rev-vdW-DF2 predicts that Cu(iPr-amd) adsorbed on Al-terminated θ-CuAl2(001) precovered with 15.9 Al per nm² (1.83 nm² cell, iPr-amd: N,N'-diisopropylacetamidinate) has a nearest-neighbour Cu_ads–Al_surf distance of 2.43 Å, a nearest-neighbour N_ads–Al_surf distance of 1.91 Å, a largest C-C bond length inside the adsorbate of 1.53 Å, an intra-adsorbate Cu–N bond length of 1.97 Å and a max. C-N bond length (adsorbate) of 1.49 Å.